Computed values

1. polar o-HfO2 with 12.5% of the cations replaced by Y and 3.12% of the O sites left vacant as compensation, epitaxially strained to the (111) plane of the polar phase at +2% biaxial strain, in its own lowest-energy orientation, single Hf28Y4O62 SQS: HSE06 on r2SCAN+rVV10 geometries (remark: not checked against measurements) energy above the polar Pca2_1 film 0.0 meV per formula unit
2. antipolar orthorhombic (Pbca) Hf0.5Zr0.5O2 doped with 12.5 cat.% Y, charge-compensated by oxygen vacancies on 3.12% of the O sites, epitaxially strained to the (111) plane of the polar phase at 0% biaxial strain, in its own lowest-energy orientation, single Hf14Zr14Y4O62 SQS: DFT (LDA) (remark: not checked against measurements) energy above the polar Pca2_1 film -1.4 meV per formula unit
3. Ga-doped tetragonal (P42/nmc) ZrO2 with Ga on 6.25% of cation sites and compensating vacancies on 1.56% of O sites, epitaxially strained to the (111) plane of the polar phase at -1% biaxial strain, in its own lowest-energy orientation, single Zr30Ga2O63 SQS: DFT-PBEsol (remark: the same calculation in r2SCAN+rVV10 missed its lab check; the polar phase is strongly distorted) energy above the polar Pca2_1 film -10.4 meV per formula unit
4. Zn-doped tetragonal (P42/nmc) Hf0.5Zr0.5O2 with Zn on 3.12% of cation sites and compensating vacancies on 1.56% of O sites, epitaxially strained to the (001) plane of the polar phase at 0% biaxial strain, in its own lowest-energy orientation, single Zr16Hf15ZnO63 SQS: DFT-PBEsol (remark: the same calculation in r2SCAN+rVV10 missed its lab check) energy above the polar Pca2_1 film 36.9 meV per formula unit